DFT-r2SCAN gives La4NiPdN4 (#65) an average distance d_avg from Pd to the 2 nearest atoms of 2.084 Å.